Computed values

Task: estimate the DFT-PBE result for MnMoN<sub>2</sub> in P-6m2 (lattice fixed to that of WMoN<sub>2</sub>).
Answer: nearest-neighbor distance averaged over all atoms 2.158 Å and Mn-site bond length averaged over the 6 nearest neighbours 2.277 Å

Task: estimate the DFT-PBE result for NiCo3Si8 in Cmmm (+1.6% biaxial strain in the (010) plane, other dimensions held).
Answer: nearest-neighbor distance averaged over all atoms 2.337 Å, min. Co–1NN distance 2.332 Å and maximum distance from Co to its first-shell neighbors 2.353 Å

Q: What does DFT-PBE give for MgGeV<sub>2</sub>O<sub>8</sub> in Amm2 (lattice fixed to that of MgSiV<sub>2</sub>O<sub>8</sub>)?
A: The nearest-neighbor distance averaged over all atoms is 1.777 Å and the Ge-site bond length averaged over the 4 nearest neighbours is 1.797 Å.

Q: What does DFT (r2SCAN) give for SrPdGa<sub>3</sub> in Cmcm (uniaxial strain ∥ [100]: +3%, transverse dimensions constant)?
A: The nearest-neighbor distance averaged over all atoms is 2.691 Å, the min. Pd–1NN distance is 2.538 Å and the maximum distance from Pd to its first-shell neighbors is 2.587 Å.

Q: What does DFT (r2SCAN) give for PbZrO<sub>3</sub> in P4mm (lattice fixed to that of PbTiO<sub>3</sub>)?
A: The nearest-neighbor distance averaged over all atoms is 2.074 Å and the Zr-site bond length averaged over the 5 nearest neighbours is 1.992 Å.

Q: What does DFT (r2SCAN) give for TaMoPt<sub>2</sub> in Pmm2 (lattice fixed to that of WMoPt<sub>2</sub>)?
A: The nearest-neighbor distance averaged over all atoms is 2.733 Å and the Ta-site bond length averaged over the 12 nearest neighbours is 2.785 Å.

Task: estimate the DFT-PBEsol result for ordered HfGe<sub>0.5</sub>Si<sub>1.5</sub> in C2 (lattice fixed to that of Ti<sub>2</sub>GeSi<sub>3</sub>).
Answer: nearest-neighbor distance averaged over all atoms 2.535 Å and Hf-site bond length averaged over the 10 nearest neighbours 2.690 Å

Task: estimate the DFT-PBEsol result for NbWHf₂O₈ in Immm (at the lattice parameters of NbWTi₂O₈).
Answer: nearest-neighbor distance averaged over all atoms 1.962 Å and Hf-site bond length averaged over the 6 nearest neighbours 2.002 Å

Task: estimate the DFT (r2SCAN) result for HfZrNbN<sub>3</sub> in I4mm (+2% (110) biaxial strain, out-of-plane dimension fixed).
Answer: nearest-neighbor distance averaged over all atoms 2.225 Å, min. Nb–1NN distance 2.255 Å and maximum distance from Nb to its first-shell neighbors 2.398 Å

Q: What does DFT-PBEsol give for CoCu in P6<sub>3</sub>/mmc (+1.5% (0001) biaxial strain, out-of-plane dimension fixed)?
A: The nearest-neighbor distance averaged over all atoms is 2.500 Å, the min. Cu–1NN distance is 2.500 Å and the maximum distance from Cu to its first-shell neighbors is 2.535 Å.

Q: What does DFT-PBE give for ordered In<sub>0.25</sub>Al<sub>0.75</sub>P in R3m (lattice fixed to that of InGa<sub>3</sub>P<sub>4</sub>)?
A: The nearest-neighbor distance averaged over all atoms is 2.402 Å and the Al-site bond length averaged over the 4 nearest neighbours is 2.408 Å.

Task: estimate the DFT-PBEsol result for Ni<sub>2</sub>In<sub>3</sub> in P-3m1 (+1.5% (11-20) biaxial strain, out-of-plane dimension fixed).
Answer: nearest-neighbor distance averaged over all atoms 2.638 Å, min. In–1NN distance 2.632 Å and maximum distance from In to its first-shell neighbors 3.179 Å

Task: estimate the DFT-PBE result for LaAlY<sub>2</sub>O<sub>6</sub> in P3m1 (lattice fixed to that of LaScY<sub>2</sub>O<sub>6</sub>).
Answer: nearest-neighbor distance averaged over all atoms 2.213 Å and Al-site bond length averaged over the 4 nearest neighbours 2.071 Å

Task: estimate the DFT-PBEsol result for a 2D form of Ta<sub>3</sub>SnS<sub>8</sub> (lattice fixed to that of Ti<sub>3</sub>SnS<sub>8</sub>).
Answer: nearest-neighbor distance averaged over all atoms 2.464 Å, thickness between the outermost atoms 2.965 Å and Ta-site bond length averaged over the 6 nearest neighbours 2.460 Å

Task: estimate the DFT-PBE result for a sheet of GeInSbTe4 (on the lattice of GeBiSbTe4).
Answer: nearest-neighbor distance averaged over all atoms 2.959 Å, thickness between the outermost atoms 10.82 Å and In-site bond length averaged over the 6 nearest neighbours 3.041 Å

Task: estimate the DFT-PBEsol result for WS<sub>3</sub> in Imma (+2% (010) biaxial strain, out-of-plane dimension fixed).
Answer: nearest-neighbor distance averaged over all atoms 2.308 Å, min. W–1NN distance 2.330 Å and maximum distance from W to its first-shell neighbors 2.387 Å

Task: estimate the DFT (r2SCAN) result for ZrSSe in C2 (lattice fixed to that of SnSSe).
Answer: nearest-neighbor distance averaged over all atoms 2.615 Å and Zr-site bond length averaged over the 6 nearest neighbours 2.639 Å

Task: estimate the DFT (LDA) result for BaSrTiSnO<sub>6</sub> in F-43m (-4.5% (001) biaxial strain, out-of-plane dimension fixed).
Answer: nearest-neighbor distance averaged over all atoms 2.044 Å, min. Ba–1NN distance 2.684 Å and maximum distance from Ba to its first-shell neighbors 2.748 Å

Task: estimate the rev-vdW-DF2 result for ordered W<sub>0.5</sub>Mo<sub>0.5</sub>Te<sub>2</sub> in Cm (uniaxial strain ∥ [010]: +1.6%, transverse dimensions constant).
Answer: nearest-neighbor distance averaged over all atoms 2.733 Å, min. W–1NN distance 2.731 Å and maximum distance from W to its first-shell neighbors 2.746 Å

Task: estimate the DFT-PBE result for Ti<sub>3</sub>CN<sub>2</sub> in P-3m1 (strained +1.5% in shear between [0001] and [11-20]).
Answer: nearest-neighbor distance averaged over all atoms 2.117 Å, min. C–1NN distance 2.123 Å and maximum distance from C to its first-shell neighbors 2.142 Å

Task: estimate the DFT-PBEsol result for Hf<sub>2</sub>ZrTiN<sub>4</sub> in P2/m (-1.5% (001) biaxial strain, out-of-plane dimension fixed).
Answer: nearest-neighbor distance averaged over all atoms 2.191 Å, min. Ti–1NN distance 2.180 Å and maximum distance from Ti to its first-shell neighbors 2.181 Å

Q: What does DFT-PBE give for ordered NaCl<sub>0.6</sub>I<sub>0.4</sub> in C2/m (+1% (001) biaxial strain, out-of-plane dimension fixed)?
A: The nearest-neighbor distance averaged over all atoms is 2.905 Å, the min. Na–1NN distance is 2.789 Å and the maximum distance from Na to its first-shell neighbors is 3.289 Å.

Task: estimate the DFT-PBEsol result for ordered Si<sub>0.5</sub>Sn<sub>0.5</sub> in Imm2 (uniaxial strain ∥ [100]: +2%, transverse dimensions constant).
Answer: nearest-neighbor distance averaged over all atoms 2.578 Å, min. Si–1NN distance 2.475 Å and maximum distance from Si to its first-shell neighbors 2.618 Å

Q: What does DFT-PBEsol give for a 2D form of HfZrS<sub>2</sub>Se<sub>2</sub> (biaxial in-plane strain ε = +1%)?
A: The nearest-neighbor distance averaged over all atoms is 2.578 Å, the thickness between the outermost atoms is 3.179 Å, the min. Zr–1NN distance is 2.542 Å and the maximum distance from Zr to its first-shell neighbors is 2.692 Å.

Q: What does DFT-PBE give for V<sub>3</sub>Sn in P6<sub>3</sub>/mmc (lattice fixed to that of Mn<sub>3</sub>Sn)?
A: The nearest-neighbor distance averaged over all atoms is 2.563 Å and the V-site bond length averaged over the 12 nearest neighbours is 2.685 Å.

Q: What does DFT-PBE give for Ga4AsSb3 in Amm2 (+1% uniaxial strain along [010], other dimensions held)?
A: The nearest-neighbor distance averaged over all atoms is 2.606 Å, the min. As–1NN distance is 2.552 Å and the maximum distance from As to its first-shell neighbors is 2.590 Å.

Task: estimate the DFT (LDA) result for ZnCdHg2S2Te2 in P3m1 (+2% biaxial strain in the (0001) plane, other dimensions held).
Answer: nearest-neighbor distance averaged over all atoms 2.533 Å, min. S–1NN distance 2.313 Å and maximum distance from S to its first-shell neighbors 2.622 Å

Task: estimate the DFT-PBE result for WMoN2 in P3m1 (+5.4% shear strain between [11-20] and [1-100]).
Answer: nearest-neighbor distance averaged over all atoms 2.147 Å, min. W–1NN distance 2.119 Å and maximum distance from W to its first-shell neighbors 2.266 Å

Task: estimate the DFT-PBEsol result for ZrWTe<sub>8</sub> in P422 (+2% (110) biaxial strain, out-of-plane dimension fixed).
Answer: nearest-neighbor distance averaged over all atoms 2.850 Å, min. Zr–1NN distance 2.962 Å and maximum distance from Zr to its first-shell neighbors 2.966 Å

Task: estimate the DFT (r2SCAN) result for ZrWSn2S8 in C2/m (+1.12% shear strain between [010] and [001]).
Answer: nearest-neighbor distance averaged over all atoms 2.482 Å, min. Sn–1NN distance 2.589 Å and maximum distance from Sn to its first-shell neighbors 2.628 Å

Q: What does DFT-PBEsol give for MoZrTi2Si4 in Pmmm (on the lattice of HfZrTi2Si4)?
A: The nearest-neighbor distance averaged over all atoms is 2.641 Å and the Mo-site bond length averaged over the 12 nearest neighbours is 2.858 Å.

Task: estimate the DFT-PBE result for Pb3P2As4I4 in P3m1 (on the lattice of Ba3P2As4I4).
Answer: nearest-neighbor distance averaged over all atoms 2.546 Å and average distance from the Pb site to its first coordination shell 3.550 Å